DFT results

Q: What does r2SCAN give for HgMg2SeTe2 in Cm (cell parameters taken from Cd2HgSeTe2) (remark: without LO-TO splitting)?
A: The ω_max(Γ) is 261 cm-1.

Q: What does SevenNet-l3i5 (machine-learned potential) give for MnNiP4 in P2/m (remark: without LO-TO splitting)?
A: The ω_max(Γ) is 385 cm-1.

Q: What does r2SCAN+D4 give for ClO2Rb in Cmcm (remark: without LO-TO splitting)?
A: The ω_max(Γ) is 831 cm-1.

Task: estimate the r2SCAN result for Ba2Br2O2Zn in C2/m (remark: without LO-TO splitting).
Answer: ω_max(Γ) 692 cm-1

Q: What does PBEsol give for ordered InP0.6Sb0.4 in R3m (remark: without LO-TO splitting)?
A: The ω_max(Γ) is 307 cm-1.

Q: What does EAM (force field) give for AgAl4 in R-3m (-1% [11-20] uniaxial strain) (remark: without LO-TO splitting)?
A: The ω_max(Γ) is 289 cm-1.

Q: What does r2SCAN give for AlMnSn in Pnma (ε_biax = -1.6% in the (001) plane) (remark: without LO-TO splitting)?
A: The ω_max(Γ) is 379 cm-1.

Task: estimate the PBEsol result for ordered Sn0.8Ge0.1Si0.1 in I-4 (remark: without LO-TO splitting).
Answer: ω_max(Γ) 318 cm-1

Q: What does PET-OMAD-S+D3(BJ) (machine-learned potential) give for BiSSbTe2 in Cm (-1% [010] uniaxial strain) (remark: without LO-TO splitting)?
A: The ω_max(Γ) is 224 cm-1.

Q: What does r2SCAN give for CsRbOsO2F4 in Cm (+3% biaxial strain in the (001) plane) (remark: without LO-TO splitting)?
A: The ω_max(Γ) is 949 cm-1.

Task: estimate the PBEsol result for O4WZr in Imm2 (cell parameters taken from WMoO4) (remark: without LO-TO splitting).
Answer: ω_max(Γ) 973 cm-1

Q: What does PBEsol give for K2O4RbRe in I-4 ((001) biaxial strain, ε_∥ = +1.6%, ε_⊥ = 0) (remark: without LO-TO splitting)?
A: The ω_max(Γ) is 842 cm-1.

Q: What does r2SCAN give for NaPbTlBr6 in P312 (remark: without LO-TO splitting)?
A: The ω_max(Γ) is 142 cm-1.

Q: What does PBEsol give for Cd2Mg3Se6Zn in P1 (remark: without LO-TO splitting)?
A: The ω_max(Γ) is 290 cm-1.

Task: estimate the r2SCAN result for MoP2 (molybdenum diphosphide) in Cmc2_1 (ε_biax = -2% in the (100) plane) (remark: without LO-TO splitting).
Answer: ω_max(Γ) 565 cm-1

Task: estimate the PBEsol result for GaNb4Si in I422 (remark: without LO-TO splitting).
Answer: ω_max(Γ) 387 cm-1